Calculations on Sc at the Zr position in monoclinic ZrO$_2$ (P2$_1$/c) (charge 0, spin 1/2, about C1 symmetry, nucleus: O with 2 Zr at 2.02 to 2.05 Å and 1 Sc at 2.15 Å, 2.74 Å from the atom with the most spin) with PBEsol on HSE06 geometries (remark: a lower, rearranged state exists) yield an isotropic part of the ¹⁷O hyperfine tensor of -3.16 MHz, a ¹⁷O dipolar hyperfine coupling T (A∥ = a$_{iso}$ + 2T) of -9.59 MHz, a quadrupolar coupling constant χ of oxygen-17 of 1.05 MHz and a Voronoi atomic spin population ρ of 0.061 electrons.
Calculations on a Cu interstitial defect adjacent to Lu at the Hf position in baddeleyite-type HfO$_2$ (charge -1, spin 1/2, about C1 symmetry, nucleus: O with 4 Hf at 2.08 to 2.30 Å and 1 Cu at 2.22 Å, 2.22 Å from the atom with the most spin) with DD-PBE0 on HSE06 geometries (remark: this charge is never the stable one) yield an isotropic part of the ¹⁷O hyperfine tensor of -50.0 MHz, a ¹⁷O dipolar hyperfine coupling T (A∥ = a$_{iso}$ + 2T) of -10.1 MHz, a quadrupolar coupling constant χ of oxygen-17 of 1.21 MHz and a Voronoi atomic spin population ρ of 0.074 electrons.
With DD-PBE0 on HSE06 geometries, we obtain for Mg at the Al position adjacent to C at the Al position in alpha-Al$_2$O$_3$ (R$\bar{3}$c) (charge +2, spin 1, about C1 symmetry, nucleus: O with 2 Al at 1.85 to 1.90 Å and 1 Mg at 1.97 Å, with the most spin) an isotropic part of the ¹⁷O hyperfine tensor of -28.2 MHz, a ¹⁷O dipolar hyperfine coupling T (A∥ = a$_{iso}$ + 2T) of -64.3 MHz, a quadrupolar coupling constant χ of oxygen-17 of -14.4 MHz and a Voronoi atomic spin population ρ of 0.847 electrons.
With r2SCAN on HSE06 geometries, we obtain for W at the Hf position adjacent to Sc at the Hf position in ZrHfO$_4$ (Pc) (polar orthorhombic phase, Hf and Zr in alternate (001) planes, charge 0, spin 1/2, about C1 symmetry, nucleus: O with 1 W at 1.94 Å, 1 Hf at 2.23 Å and 1 Zr at 2.23 Å, 1.94 Å from the atom with the most spin) (remark: in a test radical the isotropic part was over 25% off the all-electron value) an isotropic part of the ¹⁷O hyperfine tensor of -4.94 MHz and a ¹⁷O dipolar hyperfine coupling T (A∥ = a$_{iso}$ + 2T) of -8.71 MHz.